Q: What does r2SCAN+SOC give for YNi3ZnAl (P2/m)?
A: The volume is 14.5 Å³ per atom.